Calculated properties

r²SCAN with independent particles and G0W0's gap run on NbRuSb half-Heusler, gap: G0W0, wavelength: 589, thickness: 50 finished: spread of the onset of absorption between polarisations = 0.00 eV, absorption coefficient at 589 nm = 76.52 per μm, limiting solar efficiency of a film 50 nm thick = 4.76 %, electronic permittivity by independent particles = 20.38
r²SCAN with independent particles and HSE06's gap run on LuAsO4 (space group I41/amd), gap: HSE06, wavelength: 355, thickness: 500 finished: spread of the onset of absorption between polarisations = 0.16 eV, absorption coefficient at 355 nm = 0.00 per μm, limiting solar efficiency of a film 500 nm thick = 0.0 %, electronic permittivity by independent particles = 3.30, Abbe number = 58.6
r²SCAN with independent particles and HSEsol's gap run on CuGaTeS (space group Cc), gap: own, wavelength: 1000, thickness: 500 finished: spread of the onset of absorption between polarisations = 0.23 eV, absorption coefficient at 1000 nm = 0.00 per μm, limiting solar efficiency of a film 500 nm thick = 23.9 %, electronic permittivity by independent particles = 8.49
r²SCAN+rVV10 with independent particles and HSE06's gap run on α-BaZn2As2 (space group Pnma) finished: spread of the onset of absorption between polarisations = 0.15 eV, electronic permittivity by independent particles = 12.00, limiting solar efficiency of a film 500 nm thick = 13.3 %, absorption coefficient at 589 nm = 13.24 per μm
r²SCAN with independent particles and HSE06's gap run on Ca2Hf7O16 (space group R-3), gap: HSE06, wavelength: 589, thickness: 500 finished: spread of the onset of absorption between polarisations = 0.02 eV, absorption coefficient at 589 nm = 0.00 per μm, limiting solar efficiency of a film 500 nm thick = 0.0 %, electronic permittivity by independent particles = 4.02, Abbe number = 47.9
r²SCAN+D4 with independent particles and HSE06's gap run on SbSiTe3 (space group R-3) finished: spread of the onset of absorption between polarisations = 0.20 eV, limiting solar efficiency of a film 500 nm thick = 25.4 %, electronic permittivity by independent particles = 15.90, absorption coefficient at 589 nm = 35.99 per μm
r²SCAN+rVV10 with independent particles and HSE06's gap run on chalcopyrite ZnSnP2 (space group I-42d), gap: HSE06, wavelength: 589, thickness: 500 finished: spread of the onset of absorption between polarisations = 0.01 eV, absorption coefficient at 589 nm = 3.57 per μm, limiting solar efficiency of a film 500 nm thick = 26.2 %, electronic permittivity by independent particles = 9.90; vs expt.: electronic permittivity 8.08 (chalcopyrite, 300 K)
r²SCAN+rVV10 with independent particles and G0W0's gap run on Na2MgSnTe4 (space group I-42m) finished: spread of the onset of absorption between polarisations = 0.17 eV, electronic permittivity by independent particles = 7.10, limiting solar efficiency of a film 30 nm thick = 3.4 %, absorption coefficient at 589 nm = 0.07 per μm